First-principles data

r2SCAN gives HgZn3S4 in I-42m a formation energy from the elements of -0.78 eV per atom.